Calculated properties

r2SCAN meta-GGA gives Zn-doped Σ3 (111)[1-10] symmetric tilt grain boundary of fcc Rh (solute swapped for a Rh atom 2.2 Å from the plane of the boundary, one per 0.75 nm² of boundary area) (remark: this method missed its lab check) a segregation energy from a substitutional site in bulk Rh (negative if bound) of -0.09 eV.